{"formula": "trigonal Al1 P1 Si1", "sg": "P3m1, trigonal", "xc": "r2SCAN + spin-orbit coupling", "hole-band spin splitting [meV]": 0.00, "SOC-induced conduction-band spin splitting [meV]": 0.00}
{"formula": "orthorhombic ordered InBr0.5Cl0.5", "sg": "Amm2, orthorhombic", "xc": "r2SCAN + spin-orbit coupling", "hole-band spin splitting [meV]": 50, "SOC-induced conduction-band spin splitting [meV]": 5}
{"formula": "K2InGaF6", "sg": "R-3", "xc": "r2SCAN + spin-orbit coupling", "hole-band spin splitting [meV]": 0.00, "valence-band spin-splitting strength α_v [eV Å]": 0.00, "SOC-induced conduction-band spin splitting [meV]": 0.00, "SOC-induced spin-splitting parameter α (conduction band) [eV Å]": 0.00}
{"formula": "CsRbMoS4", "sg": "P21/m", "xc": "r2SCAN + spin-orbit coupling", "hole-band spin splitting [meV]": 0.00, "valence-band spin-splitting strength α_v [eV Å]": 0.00, "SOC-induced conduction-band spin splitting [meV]": 0.00, "SOC-induced spin-splitting parameter α (conduction band) [eV Å]": 0.00}
{"formula": "trigonal Br9 Cd2 Mg1 Rb3", "sg": "P-3m1, trigonal", "xc": "r2SCAN + spin-orbit coupling", "hole-band spin splitting [meV]": 0.00, "valence-band spin-splitting strength α_v [eV Å]": 0.00, "SOC-induced conduction-band spin splitting [meV]": 0.00, "SOC-induced spin-splitting parameter α (conduction band) [eV Å]": 0.00}
{"formula": "tetragonal O4 Pt1 Sr2", "sg": "I41/acd, tetragonal", "xc": "r2SCAN + spin-orbit coupling", "hole-band spin splitting [meV]": 0.00, "valence-band spin-splitting strength α_v [eV Å]": 0.00, "SOC-induced conduction-band spin splitting [meV]": 0.00, "SOC-induced spin-splitting parameter α (conduction band) [eV Å]": 0.00}
{"formula": "CaBiF5", "sg": "P21/c", "xc": "r2SCAN + spin-orbit coupling", "hole-band spin splitting [meV]": 0.00, "valence-band spin-splitting strength α_v [eV Å]": 0.00, "SOC-induced conduction-band spin splitting [meV]": 0.00, "SOC-induced spin-splitting parameter α (conduction band) [eV Å]": 0.00}
{"formula": "tetragonal Cs1 Na1 Se1", "sg": "P4/nmm, tetragonal", "xc": "r2SCAN + spin-orbit coupling", "hole-band spin splitting [meV]": 0.00, "valence-band spin-splitting strength α_v [eV Å]": 0.00, "SOC-induced conduction-band spin splitting [meV]": 0.00, "SOC-induced spin-splitting parameter α (conduction band) [eV Å]": 0.00}
{"formula": "Ca2Ag3TaO6", "sg": "C2/m", "xc": "r2SCAN + spin-orbit coupling", "hole-band spin splitting [meV]": 0.00, "valence-band spin-splitting strength α_v [eV Å]": 0.00, "SOC-induced conduction-band spin splitting [meV]": 0.00, "SOC-induced spin-splitting parameter α (conduction band) [eV Å]": 0.00}
{"formula": "triclinic C4H14N2O7S2Zn", "sg": "P-1, triclinic", "xc": "r2SCAN + spin-orbit coupling", "hole-band spin splitting [meV]": 0.00, "valence-band spin-splitting strength α_v [eV Å]": 0.00, "SOC-induced conduction-band spin splitting [meV]": 0.00, "SOC-induced spin-splitting parameter α (conduction band) [eV Å]": 0.00}
{"formula": "monoclinic Hf1 K1 Na1 O3", "sg": "C2/c, monoclinic", "xc": "r2SCAN + spin-orbit coupling", "hole-band spin splitting [meV]": 0.00, "valence-band spin-splitting strength α_v [eV Å]": 0.00, "SOC-induced conduction-band spin splitting [meV]": 0.00, "SOC-induced spin-splitting parameter α (conduction band) [eV Å]": 0.00}
{"formula": "RhAsTe", "sg": "Pca21", "xc": "r2SCAN + spin-orbit coupling", "hole-band spin splitting [meV]": 88, "SOC-induced conduction-band spin splitting [meV]": 13}
{"formula": "rhombohedral potassium hexahydroxostannate(IV)", "sg": "R-3, rhombohedral", "xc": "r2SCAN + spin-orbit coupling", "hole-band spin splitting [meV]": 0.00, "valence-band spin-splitting strength α_v [eV Å]": 0.00, "SOC-induced conduction-band spin splitting [meV]": 0.00, "SOC-induced spin-splitting parameter α (conduction band) [eV Å]": 0.00}
{"formula": "CaLaCuTe2Se", "sg": "Cmcm", "xc": "r2SCAN + spin-orbit coupling", "hole-band spin splitting [meV]": 0.00, "valence-band spin-splitting strength α_v [eV Å]": 0.00, "SOC-induced conduction-band spin splitting [meV]": 0.00, "SOC-induced spin-splitting parameter α (conduction band) [eV Å]": 0.00}
{"formula": "monoclinic Be1 O4 Pb1 Si1", "sg": "Cm, monoclinic", "xc": "r2SCAN + spin-orbit coupling", "hole-band spin splitting [meV]": 9, "valence-band spin-splitting strength α_v [eV Å]": 0.20, "SOC-induced conduction-band spin splitting [meV]": 420}
{"formula": "tetragonal Cu1 Fr5 O2 Te1", "sg": "P4/mmm, tetragonal", "xc": "r2SCAN + spin-orbit coupling", "hole-band spin splitting [meV]": 0.00, "valence-band spin-splitting strength α_v [eV Å]": 0.00, "SOC-induced conduction-band spin splitting [meV]": 0.00, "SOC-induced spin-splitting parameter α (conduction band) [eV Å]": 0.00}